Simulation summary

| crystal | space group | system | functional | remark | result |
|---|---|---|---|---|---|
| ordered HfPtSe₂.₅Te₁.₅ | Pm, #6 | - | r2SCAN-L | - | N(E) within ~0.4 eV of EF 0.215 states/eV per atom |
| La₄CuO₇ | C2/m, #12 | - | r2SCAN meta-GGA | - | a 13.36 angstrom; cell parameter along the b axis 4.052 angstrom; unit-cell edge length c 9.205 angstrom |
| GaAlNAs | P222₁, #17 | (110) slab, d_slab = 7.1 Å | PET-OMAD-S (machine-learned potential) | - | surface energy per unit area 0.4 J/m2 |
| Rb₂AgVSe₄ | Fddd, #70 | (100) slab, d_slab = 7.4 Å | HISS | doubtful | ionisation energy 4.9 eV |
| ordered K₀.₇₅Na₀.₂₅HS | P1, #1 | - | HSE06 hybrid DFT | - | median of the energy distribution of optical transitions 8.976 eV |
| Pb₄CdS₅ | Immm, #71 | (010) slab, d_slab = 11.7 Å | r2SCAN meta-GGA | - | surface energy per unit area 0.2 J/m2 |
| In₂BSb₃ | I4̄m2, #119 | selenium replacing antimony (next to 2 B), 1 out of 15 | r2SCAN meta-GGA | - | unit-cell edge length c 18.78 angstrom; relative change in volume per atom 0.490 % |
| Zn4Ag3 | I4/mmm | - | r2SCAN meta-GGA | - | a 3.134 angstrom; unit-cell edge length c 21.84 angstrom; density ρ 9.061 g/cm³; average distance from each atom to its closest neighbor 2.698 angstrom; mean bond length at the Zn site for 14-fold coordination 2.886 angstrom |
| Cu₃Ag₆Pd₃Sn₄ | Cm, #8 | - | r2SCAN+rVV10 | - | N(E) within ~0.4 eV of EF 0.323 states/eV per atom |
| LaYSeS | R3m, #160 | (112̄0) slab, d_slab = 4.0 Å | DFT-LDA | - | vacuum work function 3.0 eV |
| MgTaRuIr | F-43m | neutral Ir-on-Ru antisite, 32-atom cell | r2SCAN meta-GGA | - | mean outward NN displacement Δr around the defect 0.012 angstrom; largest displacement of a host atom 0.016 angstrom |
| Ta₃Nb₃AsP₅ | Cm, #8 | neutral vacancy on the tantalum sublattice (site 1 of 3), 36-atom simulation cell, with respect to the elemental phases | MS-B86bl | doubtful: it includes the strain energy of another functional's geometry | defect formation enthalpy ΔHf 4.0 eV |